Simulation summary

compound & space group & case & functional & remark & ΔE$_{sub}$ [eV] \\
\hline
rhombohedral MnSc$_3$Mg$_2$S$_8$ & No. 166 & sodium on the magnesium site, substitution level 1/4 & HSE06 & doubtful: it includes the strain energy of another functional's geometry & 1.75 \\
tetragonal Sc$_2$La$_5$Mg & No. 107 & manganese on the magnesium site, substitution level 1/4 & MACE-MPA-0 (machine-learned potential) & doubtful: the cells may differ in a second way, such as a distortion that only some of them made, so their differences needn't come from the stated change & 1.07 \\